Simulation summary

r²SCAN+rVV10 predicts that the short-circuited V/BaTiO3/V heterostructure (tetragonal P4mm film, all layers (001)-oriented) (17 cation planes thick, ending in BaO, bcc V strained to fit the film, started as one domain, polarity named as it started, planes counted from the interface that the polarization points away from) (remark: not checked against measurements; the electrode is strained by up to 5.9%; the film split into two opposed domains, so its polarization and field are only means) has an average cation charge from Bader analysis in cation layer 7 of 1.56 e, an average cation charge from Bader analysis in cation layer 8 of 2.26 e, an average cation charge from Bader analysis in cation layer 9 of 1.55 e, an average cation charge from Bader analysis in cation layer 10 of 2.25 e, an average cation charge from Bader analysis in cation layer 11 of 1.55 e and an average cation charge from Bader analysis in cation layer 12 of 2.25 e.
r²SCAN+rVV10 predicts that a shorted metal/Zn0.67Mg0.33O/metal structure ((0001)-oriented wurtzite film, Hf(0001) electrodes) (d = 8 cation planes, chain-ordered alloy, hcp Hf electrode strained to the film, single polar domain, plane numbering starting from the interface P points away from) (remark: not checked against measurements; an interface reacted) has an average cation charge from Bader analysis in cation layer 7 of 0.90 e and an average cation charge from Bader analysis in cation layer 8 of 0.05 e.
r²SCAN+rVV10 gives a short-circuited metal-insulator-metal stack (metal: Cu(111), insulator: wurtzite Zn0.67Mg0.33O(0001)) (monodomain layer 8 cation planes thick, lower-fraction cation ordered into zigzag chains, abrupt junctions, fcc Cu strained to be commensurate with the layer, plane index rising toward the interface P points to) (remark: not checked against measurements) an average cation charge from Bader analysis in cation layer 7 of 1.40 e and an average cation charge from Bader analysis in cation layer 8 of 1.26 e.
r²SCAN+rVV10 predicts that a shorted metal-ferroelectric-metal structure of Pca2_1 Hf0.5Zr0.5O2(001) with Ru(0001) as top and bottom electrodes (8 cation planes thick, ordered alloy, hcp Ru strained to fit the film, abrupt single-domain model, polarization counted from cubic fluorite, polarized from bottom to top, with one O vacancy in the outermost layer at the top interface, one per 79 Å², neutral cell, planes counted from the interface that the polarization points away from) (remark: not checked against measurements; the electrode is strained by up to 5.9%) has an average cation charge from Bader analysis in cation layer 7 of 2.67 e and an average cation charge from Bader analysis in cation layer 8 of 2.36 e.
r²SCAN+rVV10 gives a shorted metal-ferroelectric-metal structure of Pca2_1 Hf0.5Zr0.5O2(001) with Mo(110) as top and bottom electrodes (8 cation planes thick, ordered alloy, bcc Mo strained to fit the film, abrupt single-domain model, polarization counted from cubic fluorite, with Pt in place of the metal of the electrode's first plane at its top interface, polarized toward the top interface, planes counted from the interface that the polarization points away from) (remark: not checked against measurements; an electrode reconstructed) an average cation charge from Bader analysis in cation layer 7 of 2.67 e and an average cation charge from Bader analysis in cation layer 8 of 2.50 e.
r²SCAN+rVV10 gives a ferroelectric o-phase (Pca21) Hf0.5Zr0.5O2 (001) layer between two grounded Ti-terminated TiN (111) contacts (8 cation planes thick, ordered alloy, rock-salt TiN strained to fit the film, abrupt single-domain model, polarization counted from cubic fluorite, polarized from bottom to top, with one O vacancy between cation planes 2 and 3 from the bottom, on a site that is fourfold in the bulk, one per 79 Å², neutral cell, planes counted from the interface that the polarization points away from) (remark: not checked against measurements; the film became distorted at an interface) an average cation charge from Bader analysis in cation layer 7 of 2.54 e and an average cation charge from Bader analysis in cation layer 8 of 1.96 e.
r²SCAN+rVV10 predicts that a short-circuited capacitor of tetragonal P4mm KNbO3(001) with Ni-terminated NiAl(001) electrodes (16 cation planes thick, NbO2 bottom and KO top terminations, NiAl electrodes in the CsCl structure coherently strained to the film, atomically sharp monodomain model, upward polarization (toward the top interface), layer index counted from the interface P points away from) (remark: not checked against measurements) has an average cation charge from Bader analysis in cation layer 7 of 2.85 e, an average cation charge from Bader analysis in cation layer 8 of 0.83 e, an average cation charge from Bader analysis in cation layer 9 of 2.85 e, an average cation charge from Bader analysis in cation layer 10 of 0.83 e, an average cation charge from Bader analysis in cation layer 11 of 2.85 e and an average cation charge from Bader analysis in cation layer 12 of 0.83 e.
r²SCAN+rVV10 predicts that a ferroelectric o-phase (Pca21) Hf0.5Zr0.5O2 (001) layer between two grounded O-terminated IrO2 (100) contacts (8 cation planes thick, ordered alloy, rutile IrO2 strained to fit the film, abrupt single-domain model, polarization counted from cubic fluorite, with 1/2 N added for each outermost cation at its top interface, polarized toward the top interface, planes counted from the interface that the polarization points away from) (remark: not checked against measurements) has an average cation charge from Bader analysis in cation layer 7 of 2.66 e and an average cation charge from Bader analysis in cation layer 8 of 2.60 e.
r²SCAN+rVV10 gives a short-circuited thin-film capacitor of (001)-oriented P4mm KNbO3 contacted by the NbO2 planes of two SrNbO3(001) electrodes (17 cation planes thick, ending in KO, cubic perovskite SrNbO3 strained to fit the film, started as one domain, polarity named as it started, planes counted from the interface that the polarization points away from) (remark: not checked against measurements; the film split into two opposed domains, so its polarization and field are only means) an average cation charge from Bader analysis in cation layer 7 of 0.83 e, an average cation charge from Bader analysis in cation layer 8 of 2.82 e, an average cation charge from Bader analysis in cation layer 9 of 0.83 e, an average cation charge from Bader analysis in cation layer 10 of 2.80 e, an average cation charge from Bader analysis in cation layer 11 of 0.83 e and an average cation charge from Bader analysis in cation layer 12 of 2.81 e.
r²SCAN+rVV10 predicts that a ferroelectric o-phase (Pca21) HfO2 (001) layer between two grounded Ti-terminated TiN (111) contacts (8 cation planes thick, rock-salt TiN strained to fit the film, abrupt single-domain model, polarization counted from cubic fluorite, with 1/2 O removed for each outermost cation at its top interface, polarized toward the top interface, planes counted from the interface that the polarization points away from) (remark: not checked against measurements) has an average cation charge from Bader analysis in cation layer 7 of 2.62 e and an average cation charge from Bader analysis in cation layer 8 of 1.47 e.
r²SCAN+rVV10 gives a shorted metal/AlN/metal structure ((0001)-oriented wurtzite film, Ru(0001) electrodes) (8 cation planes thick, hcp Ru strained to fit the film, abrupt single-domain model, with 1/3 N removed for each outermost cation at its top interface, polarized away from the top interface, planes counted from the interface that the polarization points away from) (remark: not checked against measurements) an average cation charge from Bader analysis in cation layer 7 of 2.39 e and an average cation charge from Bader analysis in cation layer 8 of 2.27 e.
r²SCAN+rVV10 predicts that a short-circuited metal-insulator-metal stack (metal: Pt(111), insulator: wurtzite Al0.67Sc0.33N(0001)) (8 cation planes thick, ordered alloy with zigzag chains of the rarer cation, fcc Pt strained to fit the film, abrupt single-domain model, with Ga in place of all the outermost cations at its top interface, polarized away from the top interface, planes counted from the interface that the polarization points away from) (remark: not checked against measurements) has an average cation charge from Bader analysis in cation layer 7 of 2.24 e and an average cation charge from Bader analysis in cation layer 8 of 2.20 e.
r²SCAN+rVV10 predicts that a zero-bias junction of w-Al0.67Sc0.33N(0001) with Ti-terminated TiN(111) on both sides (8 cation planes thick, ordered alloy with zigzag chains of the rarer cation, rock-salt TiN strained to fit the film, single domain, with Al in place of the metal of the electrode's first plane at its top interface, polarized away from the top interface, planes counted from the interface that the polarization points away from) (remark: not checked against measurements; the electrode is strained by up to 5.6%; an interface reacted) has an average cation charge from Bader analysis in cation layer 7 of 2.22 e and an average cation charge from Bader analysis in cation layer 8 of 1.72 e.
r²SCAN+rVV10 gives a short-circuited thin-film capacitor of (001)-oriented P4mm PbTiO3 contacted by the NbO2 planes of two SrNbO3(001) electrodes (17 cation planes thick, ending in PbO, cubic perovskite SrNbO3 strained to fit the film, started as one domain, polarity named as it started, planes counted from the interface that the polarization points away from) (remark: not checked against measurements; the film split into two opposed domains, so its polarization and field are only means; the relaxation didn't fully converge) an average cation charge from Bader analysis in cation layer 7 of 1.42 e, an average cation charge from Bader analysis in cation layer 8 of 2.24 e, an average cation charge from Bader analysis in cation layer 9 of 1.42 e, an average cation charge from Bader analysis in cation layer 10 of 2.21 e, an average cation charge from Bader analysis in cation layer 11 of 1.42 e and an average cation charge from Bader analysis in cation layer 12 of 2.22 e.